Computed values

DFT (PBEsol) predicts that the Ni-Cu-Ru compound NiCu3Ru5 (Imm2) ((001) biaxial strain, ε∥ = +1%, ε⊥ = 0) has an electronic DOS in a window of about ±0.2 eV centered on the Fermi energy of 0.971 states/eV per atom, a strain-induced change in total energy of 4.428 meV per atom and a half-trace of the in-plane stress tensor (compression negative) of 5.746 GPa.

SevenNet-0 (machine-learned potential) predicts that InAlTe2 (R-3m) has a formation energy per atom of -0.3 eV/atom.

r2SCAN meta-GGA predicts that CuO (copper(II) oxide) (P6_3mc) has an electronic DOS in a window of about ±0.2 eV centered on the Fermi energy of 1.165 states/eV per atom.

r2SCAN meta-GGA predicts that InGa5P2Bi4 (P3m1) has a computed band gap of 0.0 eV.

In experiments on ZrGe (Pnma), the band gap is 0 eV (metallic, no gap). WC predicts that FeB-type zirconium monogermanide has a computed band gap of 0.0 eV.

r2SCAN+SOC gives Ir4Pt6Ni2CuAu3 (P1) (pressurized to 3 GPa) a computed band gap of 0.0 eV.

r2SCAN meta-GGA gives the Nb-Mo-Cu-Al compound NbMoCu2Al4 (C222) an electronic DOS in a window of about ±0.4 eV centered on the Fermi energy of 0.576 states/eV per atom and a total energy with respect to the P-4m2-ordered phase of -3.246 meV per atom.

DFT (PBEsol) predicts that Sr2Ca2SiGe (Imma) has a lattice parameter a of 6.906 angstrom, a unit-cell edge length b of 6.906 angstrom, a unit-cell edge length c of 15.40 angstrom, a mass density of 3.221 g/cm^3 and a mean nearest-neighbor separation of 3.046 angstrom.

HSE06 hybrid DFT gives CaPb4Te5 (calcium lead telluride) (I4/m) a photon energy at which the absorption coefficient reaches 10 μm⁻¹ of 1.940 eV, a reflectance at 589 nm of 52.28 %, a RI at 589 nm of 5.973, an extinction coefficient k at 589 nm of 1.201, a RI at 193 nm of 1.056 and an extinction coefficient k at 193 nm of 1.899.

HSE06 hybrid DFT predicts that HfW4Si3C8 (P3m1) has a computed band gap of 0.0 eV.

HSE06+D3 gives Bi4Se3Te3 (R3m) (+2.4% uniaxial strain along [11-20]) a computed band gap of 0.6 eV.

PET-OMAD-S (machine-learned potential) predicts that Sc2SbS (Pmmn) has a bulk modulus of 77 GPa.

GLLB-SC gives CsPbCO3H (P-6m2) (remark: doubtful) a conduction-band effective mass of 0.27 mₑ.

DFT-LDA predicts that InSnCrF6 (indium tin chromium fluoride) (P3) has a max. atomic spin moment ms of 2.364 μB.

MACE-MPA-0 (machine-learned potential) predicts that Cd6S2Se3Te (Cm) has a bulk modulus of 41 GPa.

r2SCAN meta-GGA predicts that the Ta-Rh-Ni compound Ta2RhNi8 (C2/m) has a formation energy per atom of -0.2 eV/atom.